Task: estimate the DFT (PBEsol) result for GaAl$_3$N$_2$Sb$_2$ in P3m1.
Answer: density of states within about 0.2 eV of the Fermi level 0.289 states/eV per atom